Computed values

a-HfO2 (6.7 OH/nm²), full inhibitor layer of (dimethylamino)dimethyl(3,3,3-trifluoropropyl)silane (bound by SiMe2(C2H4CF3)(NMe2) + H* → SiC5H10F3* + C2H7N), 1.19 nm² cell, 1.7 molecules per nm²
functional: rev-vdW-DF2//r2SCAN+rVV10
remark: r2SCAN+rVV10 missed its lab check on layers' densities and losses; one patch of a glass that a learned potential made
average energy change of the reaction per molecule: -1.07 eV